Calculated properties

ωB97M-V//ωB97X-D3(BJ) run on addition reaction MoOF4 + H2 → MoH(OH)F4 in the gas phase finished: Eckart tunneling factor at the highest transition state (100 °C) = 7.9, Eckart tunneling factor at the highest transition state (200 °C) = 3, Eckart tunneling factor at the highest transition state (300 °C) = 2, Eckart tunneling factor at the highest transition state (400 °C) = 1.6